Computed values

a-Si<sub>0.44</sub>C<sub>0.19</sub>O<sub>0.07</sub>H<sub>0.3</sub> (2.209 g/cc) by r²SCAN (remark: a learned potential made the glass) → static dielectric constant 9.05
a-Si-C-H-N (15 at.% C, 12 at.% H and 11 at.% N, balance Si, 2.152 g/cc) by r²SCAN+rVV10 (remark: a learned potential made the glass) → Young's modulus 109 GPa, mean bond distance 2.095 angstrom, formation energy per atom 0.0427 eV atom⁻¹, scalar pressure -4.0 GPa
a-Ge<sub>0.27</sub>Te<sub>0.37</sub>Se<sub>0.26</sub>S<sub>0.1</sub> by r²SCAN with HSE06's shift (remark: a learned potential made the glass; this method failed a lab check: Tauc gap, between like materials) → calculated Tauc-plot optical bandgap 0.868 eV
a-SiScO<sub>x</sub>N<sub>y</sub> (Si:Sc = 72:28, O:N = 91:9) by a learned potential → ρ<sub>mass</sub> 2.652 g/cc, atomic density 72.83 atoms/nm³, mean cationic coordination number 4.392
amorphous Zr40Bi34Te26 oxide by r²SCAN with HSE06's shift (remark: a learned potential made the glass) → calculated Tauc-plot optical bandgap 3.75 eV, n(633 nm) 2.189
a-Ta<sub>0.58</sub>Ge<sub>0.31</sub>Al<sub>0.11</sub>O<sub>2.235</sub> by r²SCAN+rVV10 (remark: a learned potential made the glass) → mass density ρ<sub>m</sub> 6.210 g/cc, Young's modulus 88.4 GPa, mean cationic coordination number ⟨CN⟩ 5.05, mean bond distance 1.890 angstrom, formation energy per atom -2.66 eV atom⁻¹
a-Ti<sub>0.82</sub>Nb<sub>0.18</sub>O<sub>2.09</sub> by r²SCAN (remark: a learned potential made the glass) → static dielectric constant 33.6
amorphous Hf36Al29Zr23Si12 oxynitride with 11% N by r²SCAN (remark: a learned potential made the glass) → static dielectric constant 15.3
a-B<sub>0.44</sub>Ge<sub>0.24</sub>Ca<sub>0.21</sub>Si<sub>0.11</sub>O<sub>1.57</sub> by r²SCAN (remark: a learned potential made the glass) → static dielectric constant 6.61
a-ZrHfYO<sub>x</sub>N<sub>y</sub> (Zr:Hf:Y = 59:27:14, O:N = 50:50) by r²SCAN+rVV10 (remark: a learned potential made the glass) → mass density ρ<sub>m</sub> 6.709 g/cc, Young's modulus 145 GPa, mean cationic coordination number ⟨CN⟩ 5.87, mean bond distance 2.177 angstrom, formation energy per atom -2.67 eV atom⁻¹
amorphous Zr64Ti8Nb6Te22 oxide by r²SCAN with HSE06's shift (remark: a learned potential made the glass) → calculated Tauc-plot optical bandgap 4.06 eV, n(633 nm) 2.174
a-Ge<sub>0.39</sub>Te<sub>0.5</sub>Se<sub>0.11</sub> by r²SCAN (remark: a learned potential made the glass) → static dielectric constant 21.9
a-Zn<sub>0.59</sub>Ga<sub>0.41</sub>O<sub>1.205</sub> by r²SCAN with HSE06's shift (remark: a learned potential made the glass) → n(633 nm) 1.946
a-Zr<sub>0.72</sub>La<sub>0.18</sub>Sc<sub>0.1</sub>O<sub>1.86</sub> by r²SCAN with HSE06's shift (remark: a learned potential made the glass) → calculated Tauc-plot optical bandgap 5.21 eV, n(633 nm) 2.159
a-SiYAlO<sub>x</sub>N<sub>y</sub> (Si:Y:Al = 50:33:17, O:N = 68:32) by r²SCAN+rVV10 (remark: a learned potential made the glass) → mass density ρ<sub>m</sub> 3.710 g/cc, Young's modulus 120 GPa, mean cationic coordination number ⟨CN⟩ 4.81, mean bond distance 1.991 angstrom, formation energy per atom -2.66 eV atom⁻¹
a-Ti<sub>0.63</sub>Al<sub>0.28</sub>Ta<sub>0.09</sub>O<sub>1.905</sub> by r²SCAN (remark: a learned potential made the glass) → static dielectric constant 22.2